formula  system  theory  remark  result
oxygen vacancy near the interface between a HfO2/SiO2 stack and Si0.75Ge0.25(001) strained to the silicon lattice  0.7 Å into the amorphous SiO2 from interface 1, the upper (001) face of Si0.75Ge0.25 against SiO2, total charge 0, reaction: Si-Si + H2 → Si-H + H-Si  r²SCAN+rVV10  one path at one site in one model; the reactants have a lower arrangement; not checked against measurements  ETS − EIS 1.12 eV; energy change of the reaction (products minus reactants) -1.22 eV
N dangling bond bonded to two Si, close to the interface of Si3N4 on polar Al0.25Ga0.75N faces  1.8 Å into the amorphous Si3N4 from interface 2, the N face, (000-1), of Al0.25Ga0.75N against Si3N4, total charge 0, reaction: among the atoms of N• + H2, a step that breaks N-H and N-H and forms N-Si, N-H and Si-H  HISS  one path at one site in one model; a more direct path may be much lower; the dangling bond's spin starts on another atom; more than one step, with one saddle converged; not checked against measurements  ETS − EIS 2.44 eV
a-Al2O3/a-InGaZnO4 interface with a nearby oxygen vacancy  6.4 Å into the amorphous InGaZnO4 from interface 1, total charge +2, reaction: H in the O vacancy + H on a nearby anion → the vacancy + H2  HSE06  one path at one site in one model; may include a change elsewhere in the stack; not checked against measurements  ETS − EIS 0.55 eV; backward barrier 0.44 eV; energy change of the reaction (products minus reactants) 0.12 eV
a-Al2O3/a-InGaZn4O7 interface with a nearby oxygen vacancy  1.4 Å into the amorphous InGaZn4O7 from interface 2, total charge +1, reaction: H in the O vacancy → the vacancy + H on a nearby anion  HSE06  one path at one site in one model; not checked against measurements  ETS − EIS 1.74 eV
a Ge dangling bond (backed by three O) near the interface of GeO2 on Ge(111)  5.9 Å into the amorphous GeO2 from interface 2, total charge 0, reaction: Ge• + H2 → Ge-H + H  r2SCAN  one path at one site in one model; not checked against measurements  ETS − EIS 1.07 eV; backward barrier 0.06 eV; energy change of the reaction (products minus reactants) 1.00 eV
a Si dangling bond (backed by two O and one Si) near the interface of SiO2 on Si(110)  1.4 Å into the amorphous SiO2 from interface 1, total charge +1, reaction: Si-H + H in a bond of the channel → bare Si + H2  HISS  one path at one site in one model; the same calculation in HSE06 missed its lab check  ETS − EIS 1.64 eV; backward barrier 1.38 eV; energy change of the reaction (products minus reactants) 0.26 eV
a-Al2O3/a-InGa3Zn2O8 interface with a nearby oxygen vacancy  1.9 Å into the amorphous Al2O3 from interface 2, total charge +1, reaction: H in the O vacancy → the vacancy + H on a nearby anion  HISS  one path at one site in one model; more than one step, with one saddle converged; not checked against measurements  ETS − EIS 2.88 eV; backward barrier 0.89 eV
regular Al-O bond near the a-ZrO2/a-Al2O3 interface  1.0 Å into the amorphous Al2O3 from interface 1, total charge 0, reaction: among the atoms of Al-O + HF, a step that breaks Zr-F, Zr-F, O-Al, O-H and Al-O and forms O-H, Al-F and Al-F  r²SCAN+rVV10  one path at one site in one model; a more direct path may be much lower; an end point may not be fully relaxed; not checked against measurements  ETS − EIS 1.44 eV; backward barrier 1.59 eV